Crystal, Case, Functional, Remark, Result
N2O(ads) on Ir(111) at a preadsorbed hfac coverage of 1.9 nm⁻², "1.61 nm² cell, hfac: hexafluoroacetylacetonate", optB88-vdW//rev-vdW-DF2, the same calculation in rev-vdW-DF2 missed its lab check on clean surfaces, binding energy to the surface (negative if bound) -0.47 eV
sapphire (Al2O3), "Y_{Al}–Ga_{Al} complex, charge +1, spin 1/2, about C1 symmetry, nucleus: O with 3 Al at 1.87 to 2.00 Å, with the most spin", r2SCAN on HSE06 geometries, -, ¹⁷O CQ -9.49 MHz; Voronoi atomic spin population ρ 0.585 electrons